First-principles data

## (0001) Al2BaO4 surface in P6322, hexagonal
the study of adsorption in HSE06+D4 (starting from r²SCAN's structures) results
ΔE_ads of F (HSE06-D4): -0.936 eV

## ScZrN2 in P4/mmm, (110) surface
RPBE results
remark: on (110), with the saddle 0.14 eV below the gas
dissociative adsorption barrier of gas-phase H2O (RPBE): 0.00 eV

## Br3GaIn in P21/c, monoclinic
DD-r²SCANH with spin-orbit coupling results
theoretical band gap: 4.37 eV

## Co3B in Pnma, interstitial H
DFT (r2SCAN) results
H–host binding energy for a single guest atom: -0.18 eV
ΔV_rel(H_i): 2.2 Å³

## Ba3Cl2CsGa5Se10 in P1, triclinic
hybrid DFT (HSE06) results
theoretical band gap: 3.37 eV

## NNb3Zn3 in Fd-3m, cubic
DFT (r2SCAN) results
E_f: -0.61 eV per atom

## AgZn2F5 in Cmcm, (021) surface
r²SCAN+rVV10 results
E_surf: 0.57 J/m²

## Ba2KNb3O9 in P-3m1, trigonal
DFT (r2SCAN) results
elongation of the crystal's equilibrium form: 1
Wulff shape flatness: 1.04
fractional area of the dominant set of symmetry-equivalent faces on the Wulff polyhedron: 24 %
mean surface energy of the equilibrium morphology: 1.22 J/m²
energy of formation of a 5 nm nanocrystal: -2.901 eV per atom
sphericity Ψ of the equilibrium particle shape: 0.94